amorphous Ga-Zn-O with Ga:Zn = 1:5, Zn atom (neighbours O at 1.94, 1.98 and 2.05 Å; H at 1.66 Å; nearest metal Zn at 2.84 Å; 1.66 Å from the defect) at an O vacancy holding two H (charge 0; as two H on metals; the missing O was bonded to 2 Ga and 1 Zn; nearest metals Ga at 1.8 Å, Zn at 2.0 Å, Ga at 2.8 Å, Zn at 3.2 Å and Zn at 3.3 Å)
functional: LAK ΔSCF on r2SCAN geometries
remark: not checked against measurements; a learned potential made the glass; includes a lasting rearrangement of the glass
Zn 2p chemical shift in binding energy, referenced to the average of all Zn sites in the defect-free film: 0.19 eV

amorphous In-Zn-O with In:Zn = 1:2, Zn atom (with a share of the trapped electrons; neighbours O at 1.98, 2.02 and 2.06 Å; nearest metal In at 2.71 Å; 1.79 Å from the defect) at an O vacancy with one H 3.9 Å away (charge -1; as H on metal; the missing O was bonded to 1 In and 3 Zn; the metals nearest to the vacant site are In at 1.7 Å, Zn at 1.8 Å, In at 2.4 Å, In at 2.5 Å and Zn at 3.2 Å)
functional: LAK ΔSCF on r2SCAN geometries
remark: not checked against measurements; a learned potential made the glass; it may ionize in a larger cell; metals trap two of the electrons, and in HSE06 such forms are almost never as stable as charge +1; includes a lasting rearrangement of the glass; without the cell's charged background, about 0.2 eV higher per unit of positive charge
Zn 2p chemical shift in binding energy, referenced to the average of all Zn sites in the defect-free film: 0.11 eV

reduced-density amorphous InGaZnO4 (ρ = 5.24 g cm⁻³), Zn atom (neighbours O at 1.99, 2.00 and 2.03 Å; H at 1.73 Å; nearest metal Zn at 2.73 Å; 1.73 Å from the defect) at an O vacancy with one H 2.3 Å away (charge +1; as H on metal; the missing O was bonded to 1 In, 1 Ga and 1 Zn; the metals nearest to the vacant site are In at 2.1 Å, Zn at 2.4 Å, Ga at 3.3 Å, In at 3.5 Å and Zn at 3.7 Å)
functional: r2SCAN ΔSCF
remark: not checked against measurements; a learned potential made the glass; includes a lasting rearrangement of the glass; without the cell's charged background, about 0.2 eV higher per unit of positive charge
Zn 2p chemical shift in binding energy, referenced to the average of all Zn sites in the defect-free film: 0.28 eV